| formula | symmetry | method | other spins edge below the valence band top [eV] | other spins edge above the conduction band bottom [eV] |
|---|---|---|---|---|
| Ca3Co(SeO3)4 | I41/a, No. 88 | r2SCAN+U | 0.55 | 0.53 |